Computed values

| Crystal | Case | Functional | Remark | Result |
|---|---|---|---|---|
| clean W(110) surface | reaction [C5H14NSi]* + HfCp(OMe)3 → OMe* + [C5H14NSi]Hf(C5H5)(OMe)2* (HfCp(OMe)3 = (cyclopentadienyl)trimethoxohafnium) at a full inhibitor layer of (dimethylamino)trimethylsilane (bound by SiMe3(NMe2) → SiC5H14N* + ½ H2; 2.0 per nm²), simulation cell cross-section 1.48 nm² | rev-vdW-DF2//r²SCAN+rVV10 | not checked against measurements | transition-state energy (relative to the separated reactants) 1.92 eV; activation barrier (from the adsorbed state) 2.51 eV; reaction energy (from the separated reactants to the adsorbed products) 0.80 eV |
| glassy SiO2 | reaction Si-O + H2O → Si-OH + H-O of one molecule with one Si-O bond, typical-bond average, N = 3 | r²SCAN on r²SCAN+rVV10 geometries | barely checked against measurements; a learned potential made the glass; probably about 0.2 eV too low, to judge by coupled cluster on molecules | transition-state energy (relative to the free gas and the empty glass) 1.43 eV; activation barrier (from the molecule's lowest state beside the bond) 1.69 eV |
| clean Cu(111) surface | reaction MoCl5 → MoCl4* + Cl* at a full inhibitor layer of 3-hexyne (bound by hexyne → C6H9* + ½ H2; 2.7 per nm²), simulation cell cross-section 1.48 nm² | rev-vdW-DF2//r²SCAN+rVV10 | not checked against measurements; from a constrained structure, not a true saddle; the inhibitors move aside, over an unknown barrier | transition-state energy (relative to the separated reactants) -1.64 eV; shift of the transition-state energy by the inhibitor (inhibited less uninhibited surface, each at its best site) 0.75 eV |
| bare TiN(100) surface | reaction Ru(C6H6)(chd) → Ru(chd)* + C6H6* (Ru(C6H6)(chd) = (benzene)(1,3-cyclohexadiene)ruthenium) at a full inhibitor layer of bis(dimethylamino)dimethylsilane (bound by SiMe2(NMe2)2 → SiC4H12N* + C2H6N*; 1.1 per nm²), simulation cell cross-section 1.78 nm² | r²SCAN+rVV10 | not checked against measurements; an unconfirmed saddle | transition-state energy (relative to the separated reactants) 0.99 eV; shift of the transition-state energy by the inhibitor (inhibited less uninhibited surface, each at its best site) 1.95 eV |
| clean Ru(0001) surface | reaction Ru(tmm)(CO)3 → Ru(tmm)(CO)2* + CO* (Ru(tmm)(CO)3 = tricarbonyl(trimethylenemethane)ruthenium) at a full inhibitor layer of iodoethane (bound by EtI → C2H4* + I* + ½ H2; 2.5 per nm²), simulation cell cross-section 1.57 nm² | rev-vdW-DF2//r²SCAN+rVV10 | not checked against measurements; from a constrained structure, not a true saddle; the inhibitors move aside, over an unknown barrier; the top may be a constrained point on the way into the layer | transition-state energy (relative to the separated reactants) 0.73 eV; shift of the transition-state energy by the inhibitor (inhibited less uninhibited surface, each at its best site) 4.07 eV |
| clean Mo(110) surface | reaction [C4H7O]* + Mo(PhEt)2 → [C4H7O]Mo(PhEt)* + PhEt (Mo(PhEt)2 = bis(ethylbenzene)molybdenum) at a full inhibitor layer of butanal (bound by butanal → C4H7O* + ½ H2; 5.9 per nm²), less one molecule per cell,, simulation cell cross-section 1.54 nm² | r²SCAN+rVV10 | not checked against measurements; from a constrained structure, not a true saddle; the true top may be higher | transition-state energy (relative to the separated reactants) 2.65 eV; activation barrier (from the adsorbed state) 3.33 eV |
| non-crystalline HfO2 with 6.7 surface OH groups per square nanometer | reaction [C5H7O2]* + Ru(EtCp)2 → EtCp* + [C5H7O2]Ru(EtCp)* (Ru(EtCp)2 = bis(ethylcyclopentadienyl)ruthenium) at a full inhibitor layer of acetylacetone (enol) (bound by Hacac + OH* → C5H7O2* + H2O; 3.3 per nm²), simulation cell cross-section 1.19 nm² | optB88-vdW//r²SCAN+rVV10 | not checked against measurements; from a constrained structure, not a true saddle; one patch of a glass that a learned potential made | transition-state energy (relative to the separated reactants) 3.41 eV |
| amorphous Si3N4 film surface with NH2 and NH site densities of 4.3 and 4.3 nm⁻², respectively | reaction N-[C4H8O]* + Hf(OtBu)4 → N-Hf(OtBu)3* + [C4H8O]OtBu* (Hf(OtBu)4 = tetrakis(tert-butoxo)hafnium) at a full inhibitor layer of butanal (bound by butanal → C4H8O*; 0.9 per nm²), simulation cell cross-section 1.16 nm² | HSE06-D3(BJ)//r²SCAN+rVV10 | not checked against measurements; a higher saddle may lie on the way; an unconfirmed saddle; its edge-sharing tetrahedra may be unusually reactive; one patch of a glass that a learned potential made; the slab has a lower form | transition-state energy (relative to the separated reactants) 1.43 eV |
| amorphous Al2O3 with 7.2 OH per nm² | reaction O-H* + Mo(MeCp)(CO)2(NO) → O-Mo(CO)2(NO)* + MeCpH (Mo(MeCp)(CO)2(NO) = dicarbonyl(methylcyclopentadienyl)(nitrosyl)molybdenum) at a full inhibitor layer of bis(dimethylamino)dimethylsilane (bound by SiMe2(NMe2)2 + H* → SiC4H12N* + C2H7N; 1.8 per nm²), 1.11 nm² cell | HSE06-D3(BJ)//r²SCAN+rVV10 | not checked against measurements; an unconfirmed saddle; one patch of a glass that a learned potential made; the slab has a lower form | transition-state energy (relative to the separated reactants) 1.72 eV; activation barrier (from the adsorbed state) 2.39 eV; shift of the transition-state energy by the inhibitor (inhibited less uninhibited surface, each at its best site) 1.52 eV |
| glassy Al2SiO5 | reaction Si-O + NH3 → Si-NH2 + H-O of one molecule with one Si-O bond, attack on Si in one SiO4 unit, breaking a representative 1.57 Å bond to the O that bridges 1 Si and 1 Al at 162° | r²SCAN on r²SCAN+rVV10 geometries | barely checked against measurements; a learned potential made the glass; other bonds change too; probably about 0.2 eV too low, to judge by coupled cluster on molecules; the search is unsure in glasses with a metal; the attacked bond doesn't fully break | transition-state energy (relative to the free gas and the empty glass) 2.30 eV |